According to r²SCAN, a neutral vacant magnesium site in MgMnGe (P4/nmm) (Mg-rich) has a formation energy of the unrelaxed defect of 1.73 eV and a change in total magnetic moment of 0.0 μB.
At the r²SCAN level, a neutral vacant indium site in EuAuIn (Pnma) (In-rich) shows an E_f of 1.61 eV.
At the HSE level, a hydrogen interstitial in Mg3ZnO4 (Cmmm) shows a transition level (+/-) above Ev of 4.47 eV and a transition level (+/-) below Ec of 0.82 eV.
According to r²SCAN, the (001) surface of YCu2Si2 (I4/mmm) (ending in half a plane of Y over Si) has an outward displacement of the outermost Y atoms relative to the slab centre of -0.36 Å.
According to HSE, substitutional aluminum on the zinc site complexed with a vacant selenium site in ZnSe (remark: the host may rearrange around Al_Zn–v_Se(-1)) has a pair binding energy for EF at the CBM (positive if bound) of 0.82 eV.
At the r2SCAN+rVV10 level, the (001) surface of Sr3Ag4Sb4 (Immm) (terminated by half a layer of Sr, with SrSb2 beneath) shows an E_vac − EF of 2.19 eV.
According to r²SCAN, substitutional sulfur on the oxygen site complexed with substitutional silicon on the gallium site in beta-Ga2O3 (remark: S_O–Si_Ga(+7) may not be converged; the host may rearrange around S_O–Si_Ga(+7)) has a metastable transition level (7+/6+) above Ev of -0.14 eV.
According to HSE, the (110) surface of Na2LiGaAs2 (Cmce) (Na-terminated, with As and Li beneath, from the bulk band edges) has a CBM depth below vacuum of 2.78 eV.